| Formula | Space group | Case | Method | Remark | Result |
|---|---|---|---|---|---|
| reaction Ta(N(CH3)2)2(NH)* → Ta(N(CH3)2)(NH)* + N(CH3)2* on N-terminated ε-TaN(10-11) | - | - | rev-vdW-DF2 | this method puts whole depositions too far uphill | surface reaction energy ΔE, each adsorbate in its own cell 0.34 eV |
| orthorhombic rhodium silicide | Pnma | freestanding 0.31-nm-thick (010)-oriented thin film, 2 atomic layers | RPBE on rescaled r²SCAN geometries | this method missed its lab check on elements' work functions | WF 4.74 eV |
| isolated Se⁰–In⁰ atom pair | - | lowest electronic state found, relative to the separate atoms | scalar-relativistic r²SCAN | not checked against measurements; the basis may hold a barely bound electron too tightly | interaction energy at a separation of 0.4 Å 4800.7 eV |
| tetragonal (P42/nmc) HfO2:Sb with Sb at a cation-site fraction of 18.8% and compensating V_O at an O-site fraction of 4.69% | - | stress-free, one quasi-random Hf26Sb6O61 cell | HSE06 | the same calculation in r2SCAN+rVV10 missed its lab check; the tetragonal cell is distorted, and is tetragonal only on average | orientationally averaged static dielectric constant, clamped cell 27.0; smallest principal static relative permittivity, strain-clamped 22.3; intermediate principal static κ at fixed strain 28.6; highest principal component of the static clamped-strain permittivity 30.2 |